Task: estimate the HSE06 ΔSCF result for a Si atom (bonded to 3 O at 1.63 to 1.66 Å and 1 Si at 2.39 Å; 1.8 Å from the defect's centre; 0.1 Å into the amorphous SiO2 from the interface) at a Si vacancy (charge +1; spin moment 1 μB; 0.6 Å into the Si from the interface) in a stack of model 3 of the SiO2/Si(001) interface (remark: atoms' shifts narrowly missed their lab check; one small model of the interface; the mean of any spin-split line; includes a wider rearrangement of the stack; atoms move off their sites; not converged with the cell's size; the frozen core made Si's shifts 12% too large in test molecules; includes this model's interface dipole).
Answer: core-level Si 2p binding-energy shift (relative to the mean line inside the Si without the defect) 3.35 eV